First-principles data

The (100) surface of K2HgGeSe4 (I-42m) (11.9 Å film) was studied in DFT (r2SCAN), where its E_vac − E_VBM equals 5.68 eV.